Calculated properties

Formula  Case  Functional  Remark  Mean bond length of O bound to 4 cations (at the surface) [Å]  Mean Bader charge of O bound to 4 cations (at the surface) [e]
m-HfO2 (-111) slab in vacuum (P21/c, 5 cation layers)  1 × (O → 2 F) per face per cell, cell area 44 Å²  r2SCAN+rVV10  not checked against measurements  2.17  -1.34